DFT results

crystal  symmetry  case  functional  remark  result
monoclinic Co-Cu-Pt compound Co2Cu3Pt3  #6  -  rVV10  -  total magnetic moment per atom 0.50 μB/atom
orthorhombic Ni-Au-In compound NiAuIn  #74  under uniaxial strain of +1.6% in the [010] direction  WC  -  cell volume per atom 18.2 Å3/atom
Sn3Cu2AgS8  R-3m  -  HSE06  -  theoretical band gap 0.00 eV
MgPb3TeS2Se  P1  at 1 GPa  mBJ  -  theoretical band gap 1.10 eV
tetragonal calcium scandium oxide (Ca3Sc2O6)  #139  -  DD-PBE0  -  theoretical direct band gap 5.064 eV
tetragonal Ru-Ni-Pt-Pd compound RuNi2Pt2Pd  #119  -  r2SCAN  doubtful  total magnetic moment per atom 0.35 μB/atom
monoclinic ordered Rb0.5Na0.5PbSb0.25As0.75  #8  biaxially strained by -1% in the (001) plane  HSE06  -  theoretical band gap 0.63 eV
orthorhombic palladium silver antimonide (Pd3Ag2Sb)  #65  -  PBEsol  doubtful: it relaxed to a cell whose proportions differ from the given one's by over 8%  cell volume per atom 16.2 Å3/atom